Calculated properties

NCHO* + O* → NCO* + OH* step on the (111) surface of Cu by RPBE//rev-vdW-DF2 → activation energy relative to the separately adsorbed reactants 1.03 eV